DFT results

* tetragonal dicalcium magnesium disilicate (Ca₂MgSi₂O₇) (space group P4̄2₁m): DFT-PBEsol onset of the high-absorption region (α ≥ 10/μm) 5.789 eV, R at 589 nm 7.750 %, n at 589 nm 1.772, extinction coefficient at 589 nm 0.000, n at 193 nm 2.201, extinction coefficient at 193 nm 0.222 [measured: refractive index = 1.633 (akermanite, single crystal, at 589 nm, single listed index)]
* orthorhombic Ti₃Pd₃GeSi₂ (space group Imm2): DFT (r2SCAN) ΔH_f -0.7 eV atom⁻¹
* monoclinic V₅Pd₇ (space group C2/m): BEEF-vdW (remark: doubtful: it includes the strain energy of another functional's geometry) ΔH_f -0.1 eV atom⁻¹
* tetragonal Ba₂Mg₅Si₃ (space group P4mm): PET-MAD-S 1.6 (machine-learned potential) lowest optical-branch frequency at the BZ center (negative for an imaginary mode) 69.26 cm⁻¹
* Zn2Al3 (space group P-3m1): hybrid DFT (HSE06) density of states within about 0.2 eV of the Fermi energy 0.348 states/eV per atom
* tetragonal Rb₂TiBrCl₅ (space group I4mm), +2.25% uniaxial strain parallel to [110]: hybrid DFT (HSE06) lattice parameter a 7.293 Å, lattice constant c 10.20 Å, density 2.915 g/cc, nearest-neighbor distance averaged over all atoms 2.639 Å, shortest Ti–neighbor distance in the first coordination shell 2.329 Å, longest Ti bond length in the first coordination shell 2.528 Å
* rhombohedral TlAlF₆ (space group R3̄): hybrid DFT (HSE06) (remark: without LO-TO splitting) maximum zone-center phonon frequency (no LO-TO splitting) 631 cm⁻¹
* elpasolite Cs₂KGaF₆, +3% uniaxial strain parallel to [001]: LAK theoretical electronic band gap 7.0 eV